Calculated properties

We ran r²SCAN+rVV10, from the optical spectrum on Hf4CO in P21/c and found that its free-carrier plasma energy is 2.95 eV. When Sr$_{3}$Al$_{2}$O$_{6}$ in P1 is calculated with HSE06 (remark: without LO-TO splitting), the top zone-centre optical mode is 881 cm⁻¹. When wolframite-type MnMoO$_{4}$ is calculated with r²SCAN+U, with HSE06's ε∞, the maximum zone-center phonon frequency with LO-TO splitting is 875 cm⁻¹. When the (110) surface of InGa3N4 in P-43m is calculated with r2SCAN, the surface formation energy is 1.79 J/m². When Cd$_{2}$PCl$_{2}$ in P2$_{1}$/c is calculated with r²SCAN+rVV10, the net spin moment is 0.00 μB/atom. We ran r2SCAN on a (11$\bar{2}$0)-oriented Hf$_{3}$Ti$_{2}$Al$_{3}$ surface in P6$_{3}$/mcm and found that its surface formation energy is 2.16 J/m². We ran r2SCAN on the (101) surface of WMn2Ni9 in P4/mmm and found that its surface formation energy is 2.71 J/m². When La$_{3}$InTe$_{6}$ in Cmc2$_{1}$ is calculated with r²SCAN+rVV10, the ε(0) is 14.4. We ran HSE06 on CaV$_{3}$O$_{5}$ in Cmcm and found that its calculated smallest direct gap is 0.83 eV. When a (010)-oriented Ti$_{8}$C$_{4}$N$_{3}$ surface in C2/m is calculated with learned potential, on a structure that it relaxed and DFT didn't, the ΔE_O* (MLFF energy and relaxation, not DFT-relaxed) is -3.09 eV. We ran r2SCAN on a (010)-oriented La$_{4}$Ti$_{5}$Te$_{3}$O$_{24}$ surface in P1 and found that its surface formation energy is 0.82 J/m². When NdIr$_{3}$B$_{2}$ in P6/mmm is calculated with r2SCAN, the absorption length at 30.4 nm (TDDFT) is 15.1 nm, the absorption length at 58.4 nm (TDDFT) is 5.6 nm, the TDDFT reflectance at 30.4 nm is 2.14 % and the TDDFT reflectance at 58.4 nm is 19.4 %. When AgMg$_{2}$AlTe$_{4}$ in I$\bar{4}$2m (carriers: electrons) is calculated with PBEsol, with HSE06's band energies, the acoustic phonon contribution to electron resistivity (to the nearest 5%) is 5 % and the conduction-band density-of-states mass from the HSE06 band structure is 0.17 mₑ. When MgGa$_{2}$SnN$_{4}$ in I$\bar{4}$2m (temperature: 300, mass of: N, mass: 75.0) is calculated with Boltzmann equation in r²SCAN+rVV10, with N's mass set to 75, the wave-like tunneling fraction of the lattice thermal conductivity at 300 K from the Boltzmann transport equation in r2SCAN with the mass of one element altered is 0.30 %, the four-phonon scattering fraction for heat-carrying modes at 300 K from the Boltzmann transport equation with r2SCAN and an altered atomic mass for one element is 3.8 %, the Λ$_{50}$ at 300 K (phonon BTE, r2SCAN, mass of one element changed) is 151.7 nm, the BTE-calculated LTC along the a axis at 300 K using r2SCAN with one element assigned a different mass is 53.83 W/(m·K), the phonon thermal conductivity along the b axis at T = 300 K from r²SCAN Boltzmann transport calculations with the mass of one atomic species modified is 53.83 W/(m·K) and the phonon thermal conductivity in the c direction at 300 K from the BTE with r2SCAN force constants and one element assigned a different mass is 54.40 W/(m·K). We ran r2SCAN on Sr4Al6O12S in I-43m and found that its net spin moment is 0.00 μB/atom. We ran r²SCAN+rVV10 on CsSb$_{2}$S$_{4}$ in P$\bar{1}$ and found that its min ω$_{opt}$(Γ) is 44 cm⁻¹, its maximum zone-center phonon frequency with LO-TO splitting is 477 cm⁻¹ and its average frequency of the IR-active modes is 77 cm⁻¹.